Calculated properties

Al10PdLa2 (I4/mmm) by r²SCAN -> formation energy -0.48 eV atom⁻¹
Re2MoTe4 (P1) by r2SCAN+rVV10 -> formation energy -0.22 eV atom⁻¹